crystal  case  method  harmonic wavenumber of normal mode 1 of 6 in order of increasing frequency [cm⁻¹]  harmonic wavenumber of normal mode 2 of 6 in order of increasing frequency [cm⁻¹]  harmonic wavenumber of normal mode 3 of 6 in order of increasing frequency [cm⁻¹]  harmonic wavenumber of normal mode 4 of 6 in order of increasing frequency [cm⁻¹]  harmonic wavenumber of normal mode 5 of 6 in order of increasing frequency [cm⁻¹]  harmonic wavenumber of normal mode 6 of 6 in order of increasing frequency [cm⁻¹]
gaseous LuH3⁻  doublet, anion of: lutetium trihydride  ωB97X-D3(BJ)  486  495  496  1322  1326  1391